compound & case & theory & remark & result \\
\hline
nitrogen substituting for oxygen in amorphous indium zinc oxide with In:Zn = 5:1 & charge +1, as N bonded to an O, with O bonded to In at 2.19 Å, In at 2.36 Å, In at 2.57 Å, and N bonded to Zn at 1.94 Å, Zn at 2.07 Å, In at 2.13 Å & r²SCAN & a learned potential made the glass & d(O–N) 1.532 Å; highest local vibrational mode frequency of the defect (harmonic, frozen host) 733 1/cm; QTAIM charge of that O atom -0.89 e; QTAIM charge of that N atom -0.86 e \\
anatase TiO$_{2}$ & Ti-site Rh & r²SCAN with HSE06 band edges & - & lowest thermodynamically stable charge state -1 e \\
free-standing 2H-WS$_{2}$ monolayer with an adsorbed Br atom & - & HSE06 & such sites, shapes and spins missed their lab check & h_Br above the outer atomic plane (q = 0) 2.65 Å; Bader charge of Br for the defect in charge state 0 -0.22 e; net spin polarization N_↑ − N_↓ in the -1 charge state 0.0 Bohr magnetons; separation between the Br atom and its closest neighbour, S, for q = -1 3.24 Å; h_Br above the outer atomic plane (q = -1) 2.69 Å; Bader charge of Br for the defect in charge state -1 -0.71 e \\
TaN(001)/a-SiO$_{2}$/TaN(001) (+4.0 O/nm²) & O atom (bonded to 2 Si at 1.59 to 1.61 Å with an angle of 144°; 4.7 Å into the amorphous SiO2 from the electrode's outer plane) in a stack & PBEsol ΔSCF on r²SCAN geometries & atoms' shifts narrowly missed their lab check; one small model of the interface; the oxide's binding energies are probably too high & O 1s BE (vs. E$_{F}$, calibrated to one measured line) 532.41 eV \\
aqueous cleavage of the Si-F bond of Si(OSiH3)2(OH)-F (a cluster model of fluorinated SiO2) by OH⁻ & 3 further explicit waters, etchant at 1 mol/L, associative path & DLPNO-CCSD(T)/CBS//B3LYP-D4 plus ωB97M-V/SMD solvation & this method missed its lab check & ΔG‡ at 25 °C (maximum rise in G from the reactants or any prior minimum) 70.5 kJ/mol; decadic logarithm of the Eyring–Polanyi rate per bond in s⁻¹ at 25 °C with etchant at 1 mol dm⁻³ 0.4 \\
gas-phase reaction Mo(OiPr)6 + NH3 → Mo(NH2)(OiPr)5 + iPrOH & - & transition-state theory on r²SCAN-D4//PBE0-D3(BJ) & not checked against measurements; the barrier from the reactants' complex may be much higher & lg(k′/s⁻¹) at 200 °C and 100 Pa coreactant partial pressure, pseudo-first-order -9.3; lg(k′/s⁻¹) at 300 °C and 100 Pa coreactant partial pressure, pseudo-first-order -7.5; lg(k′/s⁻¹) at 400 °C and 100 Pa coreactant partial pressure, pseudo-first-order -6.2 \\
B1-MgO/B1-CaO (110) superlattice & 2 and 2 cation planes in turn, stress-free, space group Pmmn, pseudocubic axes a ≤ b, single domain at 0 K and fixed strain & LDA & not checked against measurements; r2SCAN+rVV10 misses the rise in permittivity seen in real (Be,Mg)O films & ε$_{r}$ (E ⊥ layers, between ±1 MV/cm) 12.1; induced polarization perpendicular to the layers at E = 1 MV/cm 0.98 μC/cm²; energy storage density at 1 MV/cm perpendicular to the layers 0.49 J/cm³ \\
gaseous LaF2 & name: lanthanum difluoride & B2GP-PLYP-D3(BJ)//ωB97X-D3(BJ) & not checked against measurements & electron affinity (vertical) 0.96 eV \\